Computed values

LuInV2O8 [I-4] by PBEsol+U -> energy relative to the composition-weighted average of LuVO4 and InVO4 in their I41/a forms 1.190 meV/atom